Simulation summary

tetragonal Cd₃Hg₂S₃Te₂ (space group I4̄m2, tetragonal), +1.2% axial strain in the [001] direction by PBEsol => strain-induced change in total energy 0.273 meV atom⁻¹, tension-positive uniaxial stress 0.293 GPa
NbAs (space group I41md), +3.38% shear strain between [001] and [110] by HSE06 => strain-induced change in total energy 4.871 meV atom⁻¹, shear stress 2.947 GPa
trigonal Hf₃Br₂Cl₄ (space group P3m1, trigonal), (0001) in-plane biaxial strain of -2.25%, no out-of-plane cell relaxation by PET-OMat-S+D3(BJ) (machine-learned potential) => strain-induced change in total energy 11.18 meV atom⁻¹, average in-plane stress (σ_xx + σ_yy)/2 (tensile > 0) -3.971 GPa
tetradymite-type Bi2Te2Se (space group R-3m), +4.5% uniaxial strain along [11-20], other dimensions held by r2SCAN+D3(BJ) => strain-induced change in total energy 14.51 meV atom⁻¹, tension-positive uniaxial stress 3.016 GPa
Ruddlesden-Popper Ba₄Zr₃S₁₀ (space group I4/mmm, tetragonal), +3% axial strain in the [110] direction by r2SCAN+SOC => strain-induced change in total energy 6.279 meV atom⁻¹, tension-positive uniaxial stress 2.518 GPa
1T-palladium diselenide, -1.2% axial strain in the [0001] direction by MACE-MPA-0 (machine-learned potential) => strain-induced change in total energy 0.343 meV atom⁻¹, tension-positive uniaxial stress -0.462 GPa
tetragonal Ti-Ni-Pt compound TiNi₂Pt (space group P4/mmm, tetragonal), ε_biax = -3% in the (001) plane by PET-MAD-S 1.6 (machine-learned potential) => strain-induced change in total energy 25.84 meV atom⁻¹, average in-plane stress (σ_xx + σ_yy)/2 (tensile > 0) -11.36 GPa
C3Si (space group Pmma), +4.5% biaxial strain in the (001) plane, other dimensions held by SevenNet-l3i5 (machine-learned potential) (remark: doubtful: it relaxed to a cell whose proportions differ from the given one's by over 8%) => strain-induced change in total energy 46.79 meV atom⁻¹, average in-plane stress (σ_xx + σ_yy)/2 (tensile > 0) 19.00 GPa